Simulation summary

[HSE06+D3] tetragonal potassium superoxide (I4/mmm): m_spin(O) = 0.30 Bohr magnetons